Calculated properties

When Cu2 Ga1 In1 Se4 [I-4] (-1% [110] uniaxial strain) is calculated with SevenNet-0 (machine-learned potential), the lowest q = 0 optical phonon frequency ν<sub>opt</sub> (minus sign if imaginary) is 49.15 cm⁻¹. When Cu1 W4 [I4/mmm] is calculated with EAM (force field) (remark: doubtful: it relaxed to a cell whose proportions differ from the given one's by over 8%), the V/N is 15.4 Å^3/atom.